Within HSE, C12H32Cl2MgN4O6 (P-1, #2) is found to have a calculated energy gap of 5.90 eV.
Hf3Ni4Si2 (P-62m, #189) was studied in r²SCAN, where its calculated energy gap equals 0.00 eV.
Within HSE, C24H34O14 (P-1, #2) is found to have a calculated energy gap of 5.01 eV.
AuInTe2 (I-42m, #121) was studied in HSE, where its calculated energy gap equals 1.82 eV.
Within HSE, NiPd2Pt7Sb2 (Cmmm, #65) is found to have a calculated energy gap of 0.00 eV.
B36CSc2Si9 (Cm, #8) was studied in HSE, where its calculated energy gap equals 1.40 eV.
Within r²SCAN, CrCu2RbS4 (Ama2, #40) is found to have a calculated energy gap of 0.00 eV.
Within HSE, B9BaNaO15 (R3c, #161) is found to have a calculated energy gap of 7.31 eV.